First-principles data

r2SCAN+SOC gives InCu$_2$ (Cmcm, No. 63) a volume of 15.0 Å³ per atom.
HSEsol predicts that Zn$_2$HgCd$_3$Te$_3$Se$_3$ (Cm, No. 8) has a volume of 28.9 Å³ per atom.
r2SCAN gives BiZr$_2$NaTe$_2$ (R-3m, No. 166) (3 GPa) a volume of 26.6 Å³ per atom.
CHGNet 0.3.0 (machine-learned potential) gives cobalt monosilicide (CoSi) (Pnma, No. 62) a volume of 11.5 Å³ per atom.